Simulation summary

3C-carborundum, C-site Re (ReC), charge +1, 2 unpaired electrons, Re relaxed off the site, no free-carrier scattering, 1e20 defects/cm³
functional: PBEsol (partly with r2SCAN force constants) + T-matrix and Boltzmann transport
remark: the same calculation in r2SCAN missed its lab check on dopants that give free carriers; the defect's scattering is probably a little low; leaves out scattering by the defect's spin or reorientation; from a small supercell, whose images affect the defect strongly
reduction in lattice thermal conductivity at 300 K: 75 %
defect-induced thermal resistivity at 300 K: 6.1 m K/kW